Calculated properties

DFT (r2SCAN) run on Si-III, temperature: 300 K finished: frequency at which the normalised accumulated lattice thermal conductivity reaches 50% = 90 1/cm, frequency at which the normalised accumulated lattice thermal conductivity reaches 90% = 221 1/cm
DFT (r2SCAN) run on F1 K2 O10 Sc1 Si4 (I4/m, tetragonal), temperature: 300 K finished: frequency at which the normalised accumulated lattice thermal conductivity reaches 50% = 98 1/cm
DFT (r2SCAN) run on B1 Br1 O3 Pb2 (P321, trigonal), temperature: 300 K finished: frequency at which the normalised accumulated lattice thermal conductivity reaches 90% = 182 1/cm
DFT (r2SCAN) run on B12 Ca1 H12 (C2/c, monoclinic), temperature: 300 K finished: frequency at which the normalised accumulated lattice thermal conductivity reaches 50% = 73 1/cm, frequency at which the normalised accumulated lattice thermal conductivity reaches 90% = 174 1/cm
DFT (r2SCAN) run on Cu3 Mo2 O9 (P-1, triclinic), temperature: 300 K finished: frequency at which the normalised accumulated lattice thermal conductivity reaches 50% = 49 1/cm, frequency at which the normalised accumulated lattice thermal conductivity reaches 90% = 254 1/cm
r2SCAN+U run on Fe2 O12 S3 (R-3, rhombohedral), temperature: 300 K finished: frequency at which the normalised accumulated lattice thermal conductivity reaches 90% = 231 1/cm
DFT (r2SCAN) run on AlTa3(PO4)6 (R3), at 300 K finished: frequency at which the normalised accumulated lattice thermal conductivity reaches 50% = 53 1/cm, frequency at which the normalised accumulated lattice thermal conductivity reaches 90% = 195 1/cm
r2SCAN+U run on Cr1 Cu6 O8 (Pm-3, cubic), temperature: 300 K finished: frequency at which the normalised accumulated lattice thermal conductivity reaches 50% = 64 1/cm, frequency at which the normalised accumulated lattice thermal conductivity reaches 90% = 163 1/cm
r2SCAN+U run on Ni1 O12 P4 Zn1 (C2/c, monoclinic), temperature: 600 K finished: frequency at which the normalised accumulated lattice thermal conductivity reaches 50% = 58 1/cm, frequency at which the normalised accumulated lattice thermal conductivity reaches 90% = 437 1/cm
r2SCAN+U run on Cu3 Fe4 Ho1 O12 (Im-3, cubic), temperature: 300 K finished: frequency at which the normalised accumulated lattice thermal conductivity reaches 50% = 120 1/cm, frequency at which the normalised accumulated lattice thermal conductivity reaches 90% = 493 1/cm
DFT (r2SCAN) run on Al1 Nb1 O6 Sr2 (Fm-3m, cubic), temperature: 600 K finished: frequency at which the normalised accumulated lattice thermal conductivity reaches 50% = 163 1/cm, frequency at which the normalised accumulated lattice thermal conductivity reaches 90% = 401 1/cm
DFT (r2SCAN) run on H6 Na1 Ru1 Y1 (F-43m, cubic), temperature: 300 K finished: frequency at which the normalised accumulated lattice thermal conductivity reaches 50% = 98 1/cm, frequency at which the normalised accumulated lattice thermal conductivity reaches 90% = 159 1/cm
r2SCAN+U run on KNiGa2(PO4)3·2H2O (C2/c, monoclinic), temperature: 300 K finished: frequency at which the normalised accumulated lattice thermal conductivity reaches 50% = 60 1/cm
DFT (r2SCAN) run on C1 Li2 N2 (I4/mmm, tetragonal), temperature: 300 K finished: frequency at which the normalised accumulated lattice thermal conductivity reaches 50% = 102 1/cm, frequency at which the normalised accumulated lattice thermal conductivity reaches 90% = 253 1/cm
r2SCAN+U run on Ba1 Fe1 O10 Si4 (P21212, orthorhombic), temperature: 300 K finished: frequency at which the normalised accumulated lattice thermal conductivity reaches 50% = 107 1/cm
r2SCAN+U run on quadruple perovskite CaCu3Mn4O12, temperature: 600 K finished: frequency at which the normalised accumulated lattice thermal conductivity reaches 50% = 83 1/cm, frequency at which the normalised accumulated lattice thermal conductivity reaches 90% = 258 1/cm
DFT (r2SCAN) run on K1 O4 Sr1 V1 (P212121, orthorhombic), temperature: 600 K finished: frequency at which the normalised accumulated lattice thermal conductivity reaches 90% = 363 1/cm
r2SCAN+rVV10 run on alpha-UO2(OH)2, temperature: 300 K finished: frequency at which the normalised accumulated lattice thermal conductivity reaches 90% = 185 1/cm
DFT (r2SCAN) run on α-Zr(SO4)2, temperature: 300 K finished: frequency at which the normalised accumulated lattice thermal conductivity reaches 50% = 76 1/cm, frequency at which the normalised accumulated lattice thermal conductivity reaches 90% = 290 1/cm
r2SCAN+U run on Ca1 Fe1 O12 P3 Sn1 (R3c, rhombohedral), temperature: 300 K finished: frequency at which the normalised accumulated lattice thermal conductivity reaches 90% = 169 1/cm
DFT (r2SCAN) run on O12 Sr4 Ti1 Zr3 (P-1, triclinic), temperature: 300 K finished: frequency at which the normalised accumulated lattice thermal conductivity reaches 50% = 131 1/cm, frequency at which the normalised accumulated lattice thermal conductivity reaches 90% = 345 1/cm
DFT (r2SCAN) run on Ca1 Na2 O12 P4 (P4/nbm, tetragonal), temperature: 300 K finished: frequency at which the normalised accumulated lattice thermal conductivity reaches 90% = 463 1/cm